First-principles data

HSE06-D3(BJ)//r2SCAN+rVV10 predicts that the reaction O-H* + WF6 → O-WF5* + HF (first ligand exchange) on α-quartz SiO2(0001) with 9.7 geminal silanols per nm² (1.44 nm² cell) (remark: not checked against measurements) has an adsorption energy before reaction (negative if bound) of -0.32 eV, a reaction energy (from the separated reactants to the separated products) of 0.24 eV, a reaction energy (from the separated reactants to the separated products, at the best site found) of 0.22 eV, a reaction energy (from the separated reactants to the adsorbed products, before desorption) of 0.52 eV and a desorption energy of the gaseous product of -0.28 eV.